HSE run on vacant O site near the junction of SiO₂ with the (001) surface of Si, interface 2, depth 1.5 Å into a-SiO₂, 2 silicon neighbors (remark: one site in one model; shallow levels aren't counted) finished: stable charge state throughout the Si band gap = 0.00 e